Calculated properties

Cr2Pt9Cu (I4/mmm), I4/mmm chemical order, 56% hetero-pairs by DFT (PBEsol) => volume per atom 14.3 Å³/atom